Al6 Fe7 [P-1]
functional: r²SCAN
net spin moment: 0.00 Bohr magnetons per atom

Ba2YGaO5 [P21/c]
functional: r²SCAN
net spin moment: 0.00 Bohr magnetons per atom

B2 La1 Rh1 Ru1 [F222]
functional: r²SCAN
net spin moment: 0.00 Bohr magnetons per atom

Ti3B4C [P63/mmc]
functional: r²SCAN
net spin moment: 0.00 Bohr magnetons per atom

SnGeSi2 [I212121]
functional: r²SCAN
net spin moment: 0.00 Bohr magnetons per atom

O14 V2 W3 [P2/c]
functional: r2SCAN+U
net spin moment: 0.00 Bohr magnetons per atom

Na1 Sb2 Th1 [Pbcm]
functional: optB86b-vdW
net spin moment: 0.00 Bohr magnetons per atom

B4 O8 Si1 [I-4]
functional: r²SCAN
net spin moment: 0.00 Bohr magnetons per atom

Sr3AgCu2O6 [Cmcm]
functional: r2SCAN+U
net spin moment: 0.00 Bohr magnetons per atom

Cu1 O3 Si1 [Pnma]
functional: r2SCAN+U
net spin moment: 0.00 Bohr magnetons per atom

Mo3 N4 [Pnnm]
functional: GGA-PBEsol
net spin moment: 0.00 Bohr magnetons per atom

pseudowollastonite (CaSiO3) [C2/c]
functional: PBE0
net spin moment: 0.00 Bohr magnetons per atom